Simulation summary

We ran r2SCAN with semicore states on a Zn atom (bonded to 5 O at 1.98 to 2.26 Å) in amorphous InGaZnO4 of low density (4.75 g/cm³) (defect-free, quenched sample 8) (remark: such values missed their lab check; a learned potential made the glass) and found that its nuclear quadrupole coupling constant C_Q of ⁶⁷Zn is 22.4 MHz.